Computed values

| crystal | system | functional | remark | O 1s binding energy shift in the initial-state approximation, relative to the O mean in the pristine film [eV] | O 1s binding energy shift in the initial-state approximation, relative to the same atom without the defect [eV] |
|---|---|---|---|---|---|
| amorphous InGaZnO4 with a low mass density of 5.24 g cm⁻³ | O atom (bonded to 3 In and 1 Zn; 3.11 Å from the defect) at interstitial H (charge -1; as a hydroxyl; nearest metals Zn at 2.3 Å, Zn at 2.6 Å, In at 2.9 Å, In at 3.0 Å and In at 3.3 Å) | r2SCAN | not checked against measurements; a learned potential made the glass; metals trap two of the electrons, and in HSE06 such forms are almost never as stable as charge +1; without the cell's charged background, about 0.2 eV higher per unit of positive charge; with the core hole its sign may differ | 0.18 | -0.34 |